Calculated properties

Task: estimate the r2SCAN+rVV10 result for an isolated Co adatom on Mo(110) with 25% Cr in the top layer (remark: not checked against measurements; functionals disagree on its spin; the added element's arrangement is assumed).
Answer: hopping diffusion barrier in the easiest direction 0.399 eV and barrier for exchange with a surface atom 1.810 eV